BeSnAsP (I212121); r2SCAN meta-GGA; effective mass of electrons 0.34 mₑ